CrGe (space group P213) (+1.5% biaxial strain in the (001) plane) was studied in HISS, where its magnetic moment equals 1.96 μB/atom.

Within PBEsol, Ni3Pb (space group Pm-3m) (on the lattice of Pt3Pb) is found to have a magnetic moment of 0.00 μB/atom.

Within LDA, tetragonal VCs2F4 (space group I4/mmm) is found to have a magnetic moment of 0.00 μB/atom.

trigonal VHfI6 (space group P-31m) was studied in revPBE0 (remark: not the ground state), where its magnetic moment equals 0.38 μB/atom.

vanadium dioxide(R) (+2% uniaxial strain along [110], other dimensions held) was studied in HSE06, where its magnetic moment equals 0.33 μB/atom.

Within r2SCAN+D3(BJ), orthorhombic YSmO2Br2 (space group Imma) is found to have a magnetic moment of 0.83 μB/atom.

Within PBEsol, cubic SnAgTi (space group F-43m) (on the lattice of ScAgSn) is found to have a magnetic moment of 0.24 μB/atom.

CaLaCoGa (space group F-43m) was studied in r²SCAN (remark: not the ground state), where its magnetic moment equals 0.32 μB/atom.

rhombohedral RhNaF6 (space group R-3) (-1.6% biaxial strain in the (0001) plane) was studied in MS0, where its magnetic moment equals 0.25 μB/atom.

Within LDA, CrCo2Al (space group Fm-3m) (+2% biaxial strain in the (001) plane, other dimensions held) is found to have a magnetic moment of 0.75 μB/atom. Experimentally, unstrained CrCo2Al (Fm-3m) has a saturation moment per atom of 0.325 μB (low temperature compared to Tc, SQUID magnetometry).

Within HSE12s, tetragonal AgCuTi (space group I4mm) is found to have a magnetic moment of 0.32 μB/atom.

hexagonal BiCo (space group P6_3/mmc) (on the lattice of CoSb) was studied in PBEsol, where its magnetic moment equals 0.00 μB/atom.